Simulation summary

At the DFT-PBE level, the (100) surface plane of orthorhombic PdNiGeSi (Pmn2₁, no. 31) (thickness t = 6.7 Å) shows a surface energy of 1.25 J/m2.
At the DFT-r2SCAN level, the (010) surface plane of orthorhombic TiAl₂ (Cmmm, no. 65) (thickness t = 12.2 Å) (remark: doubtful: it includes the strain energy of another functional's geometry) shows a surface energy of 1.71 J/m2.
At the PBE+D3(BJ) level, the (112̄0) surface plane of CuPt-ordered GaAlAs₂ (R3m, no. 160) (thickness t = 10.2 Å) (remark: doubtful: it includes the strain energy of another functional's geometry) shows a surface energy of 0.88 J/m2.
According to PET-OMat-S (machine-learned potential), the (11-20) surface of PtSeTe (P3m1) (3.9 Å film) has a surface energy of 0.48 J/m2.
At the DFT-PBE level, the (010) surface of Ti2PtNiSi2 (Pmc21) (14.5 Å film) shows a surface energy of 2.40 J/m2.
At the DFT-PBEsol level, the (100) surface plane of orthorhombic PtPdSi₂ (Pmn2₁, no. 31) (thickness t = 7.1 Å) shows a surface energy of 1.69 J/m2.
According to DFT-PBEsol, the (010) surface plane of orthorhombic MgSiP₂ (Pna2₁, no. 33) (thickness t = 12.1 Å) (remark: doubtful: it includes the strain energy of another functional's geometry) has a surface energy of 0.74 J/m2.
According to DFT-PBEsol, the (010) surface plane of monoclinic HfO₂ (P2₁/c, no. 14) (thickness t = 7.7 Å) (remark: doubtful: the cell's symmetry or starting geometry may have kept it from a lower structure) has a surface energy of 2.70 J/m2.